Formula & Space group & Functional & Result \\
\hline
Fr2NaGa3F12 & R-3m & r²SCAN & m* of holes parallel to the (001) plane 23 m₀; m$_{h}$* (∥ c) 9.4 m₀ \\
Ag$_{5}$(BF$_{4}$)$_{2}$F$_{4}$ & No. 2 & r²SCAN & effective hole mass along a direction tilted 15° from the normal to the a–b plane 7.7 m₀; valence-band hole effective mass at an angle of 17° to a 27 m₀; hole effective mass m$_{h}$* at 20° from the b* axis 35 m₀ \\
Hg(AsF$_{6}$)Br & No. 1 & r2SCAN+rVV10 & effective mass of holes in the a direction 2.4 m₀; hole effective mass m$_{h}$* at 2° from the b* axis 40 m₀ \\
K$_{3}$ReO$_{4}$ & No. 121 & r²SCAN & m* of holes parallel to the (001) plane 17 m₀; m$_{h}$* (∥ c) 6.7 m₀ \\
Rb$_{2}$SiTe$_{3}$ & No. 12 & r2SCAN+rVV10 & b-axis hole mass m$_{h}$,b 0.94 m₀; hole effective mass perpendicular to the ab plane 1.1 m₀; effective mass of holes in the a direction 2.6 m₀ \\
InIBr$_{2}$ & No. 2 & r2SCAN+rVV10 & hole mass along an axis tilted 5° from [01$\bar{1}$] 0.86 m₀; hole mass along an axis tilted 15° from [1$\bar{1}$$\bar{1}$] 2.0 m₀; valence-band hole effective mass at an angle of 17° to a 5.8 m₀ \\
NaFeAs$_{2}$O$_{7}$ & No. 5 & r2SCAN+U & hole mass along an axis tilted 22° from [101] 7.4 m₀; b-axis hole mass m$_{h}$,b 12 m₀; hole effective mass along [10$\bar{1}$] 14 m₀ \\
CsHBrCl & No. 46 & r2SCAN+rVV10 & m$_{h}$* (∥ c) 1.4 m₀; b-axis hole mass m$_{h}$,b 1.9 m₀; effective mass of holes in the a direction 18 m₀ \\
AsSO$_{5}$ & No. 2 & r²SCAN & hole effective mass m$_{h}$* at 17° from the b* axis 0.83 m₀; m$_{h}$ at 17° to [001] 1.8 m₀; hole effective mass m$_{h}$* at 14° from the (100) normal 8.8 m₀ \\
C14H9F5N2O2 & P21 & r2SCAN+rVV10 & effective mass of holes in the a direction 6.2 m₀; b-axis hole mass m$_{h}$,b 40 m₀ \\
RbMnP$_{3}$O$_{9}$ & No. 146 & r2SCAN+U & m$_{h}$* (∥ c) 16 m₀ \\
K$_{3}$Ce$_{2}$TmS$_{6}$ & No. 12 & r2SCAN+rVV10 & b-axis hole mass m$_{h}$,b 34 m₀ \\
Ca$_{4}$GdO(BO$_{3}$)$_{3}$ (calcium gadolinium oxoborate) & No. 8 & r²SCAN & b-axis hole mass m$_{h}$,b 2.4 m₀; hole mass along an axis tilted 15° from [101] 2.8 m₀; hole mass along an axis tilted 28° from [10$\bar{1}$] 15 m₀ \\
CsRb2Mo3F12 & R-3m & r2SCAN+U & m* of holes parallel to the (001) plane 5.3 m₀ \\
NaRuO(AsO$_{4}$) & No. 15 & r²SCAN & m$_{h}$* normal to the bc plane 4.3 m₀; b-axis hole mass m$_{h}$,b 8.6 m₀; m$_{h}$* (∥ c) 13 m₀ \\
Li$_{4}$Ni$_{3}$Fe(PO$_{4}$)$_{4}$ & No. 6 & r2SCAN+U & effective mass of holes in the a direction 31 m₀ \\
CsLiIn2Br8 & R32 & r2SCAN+rVV10 & m* of holes parallel to the (001) plane 2.2 m₀; m$_{h}$* (∥ c) 4.9 m₀ \\
SrCu$_{2}$CdF$_{8}$ & No. 82 & r²SCAN & m* of holes parallel to the (001) plane 23 m₀ \\
Sr$_{2}$FeAuO$_{6}$ & No. 12 & r2SCAN+U & b-axis hole mass m$_{h}$,b 1.9 m₀; hole effective mass perpendicular to the ab plane 2.1 m₀; effective mass of holes in the a direction 3.0 m₀ \\
NH$_{4}$Co(HCO$_{2}$)Cl$_{2}$ & No. 15 & r2SCAN+U+rVV10 & m$_{h}$ at 14° to [001] 3.1 m₀; b-axis hole mass m$_{h}$,b 3.3 m₀; hole effective mass m$_{h}$* at 14° from the (100) normal 6.8 m₀ \\
SrBi$_{2}$Mo$_{4}$O$_{16}$ & No. 15 & r²SCAN & effective mass of holes in the a direction 1.2 m₀; b-axis hole mass m$_{h}$,b 3.2 m₀; m$_{h}$* (∥ c) 21 m₀ \\
Na$_{2}$HgGeS$_{4}$ & No. 82 & r2SCAN+rVV10 & m* of holes parallel to the (001) plane 1.9 m₀; m$_{h}$* (∥ c) 2.3 m₀ \\
Ca$_{2}$MgSb$_{2}$ & No. 36 & r2SCAN+rVV10 & m$_{h}$* (∥ c) 0.19 m₀; b-axis hole mass m$_{h}$,b 0.81 m₀; effective mass of holes in the a direction 0.99 m₀ \\
Li$_{2}$ScNpTe$_{4}$ & No. 10 & r2SCAN+rVV10 & b-axis hole mass m$_{h}$,b 0.18 m₀; hole effective mass m$_{h}$* at 7° from the (100) normal 1.4 m₀; m$_{h}$ at 7° to [001] 6.4 m₀ \\